Calculated properties

PBE gives monoclinic YSc$_7$Rh$_2$ in No. 7 a formation energy of -0.4 eV/atom.
r2SCAN predicts that KBaCu2S4 in Amm2 has a formation energy of -1.0 eV/atom.
HSEsol gives monoclinic NaLiAl$_2$Se$_4$ in No. 6 a formation energy of -1.2 eV/atom.
r²SCAN+rVV10 gives orthorhombic CuClF in No. 59 a formation energy of -1.3 eV/atom.